When Na2Cu2ZrSe4 (space group C2/m) (with the lattice vectors of Na2Cu2ZrS4) is calculated with GGA-PBEsol, the min. optical phonon freq. at Γ (imag. as negative) is 69.17 cm⁻¹.